Calculated properties

According to B3LYP-D4/C-PCM with 12 explicit outer waters, [Co(C₇H₆N₂)(OH)(H₂O)₃]+ (solvent: water) (trigonal bipyramidal, quartet, ligand bound by 1 ring N, protonated at ring N; ligand, in any protonation state: benzimidazole) has a mean bond length from Co to the ligand's ring N of 2.038 Å, a mean bond length from Co to hydroxide of 1.966 Å, a mean bond length from Co to water of 2.156 Å, a number of hydrogen bonds donated to the outer waters of 8 and a number of hydrogen bonds accepted from the outer waters of 5.